Simulation summary

sphalerite-type CdTe, complex formed by a vacancy on the cadmium sublattice and an indium substitutional on cadmium (VCd–InCd) | hybrid DFT (HSE06) | binding energy (positive if they attract) (In_Cd(+1) + v_Cd(0) → In_Cd–v_Cd(+1)) 0.21 eV | binding energy (positive if they attract) (In_Cd(+1) + v_Cd(-2) → In_Cd–v_Cd(-1)) 0.65 eV
ErBi2O4Cl (P4/mmm), Bi vacancy, in the growth that favours it most | r²SCAN with HSE06 band edges (remark: further charges may be stable) | formation energy with Fermi level at valence band top (charge -3) 7.45 eV